Simulation summary

| Compound | Space group | Functional | Remark | Maximum zone-center phonon frequency (no LO-TO splitting) [cm^-1] |
|---|---|---|---|---|
| Pb$_{3}$Zr$_{2}$TiO$_{9}$ | P3m1 | DFT (r2SCAN) | without LO-TO splitting | 793 |
| Ba3Mn2RuO9 | R3m | r2SCAN+U | has imaginary modes; without LO-TO splitting | 708 |